PdAu3 (I4/mmm) by r2SCAN meta-GGA → crystal density 17.21 g/cc, formation energy ΔEcp relative to the most competing phases -2 meV/atom, energy of cohesion 3.68 eV atom⁻¹, total density of states (TDOS) at EF 0.30 per eV per atom
Na3Zn2SbO6 (C2/m) by r2SCAN meta-GGA → crystal density 5.21 g/cc, formation energy ΔEcp relative to the most competing phases -14 meV/atom, energy of cohesion 3.93 eV atom⁻¹
Al9 Os3 Th2 (#63) by r2SCAN meta-GGA → crystal density 8.75 g/cc, formation energy ΔEcp relative to the most competing phases 15 meV/atom, energy of cohesion 5.50 eV atom⁻¹, total density of states (TDOS) at EF 0.36 per eV per atom
Y2PtP (P63/mmc) by r2SCAN meta-GGA → crystal density 7.15 g/cc, total density of states (TDOS) at EF 0.529 per eV per atom